Simulation summary

Formula & System & Functional & Remark & Shortest bond from adsorbate Si to surface Ru [Å] & Shortest bond from adsorbate Si to surface Si [Å] & Shortest bond from adsorbate H to surface Ru [Å] & Longest Si-H bond length within the adsorbate [Å] & Si-Si bond length within the adsorbate [Å] \\
\hline
SiH3SiH2 adsorbed on Ru/Si-terminated CsCl-type RuSi(110) precovered with 7.2 Cl per nm² & 0.97 nm² cell & rev-vdW-DF2 & the surface itself rearranges; an adsorbate has partly split & 2.41 & 2.62 & 1.73 & 1.65 & 2.81 \\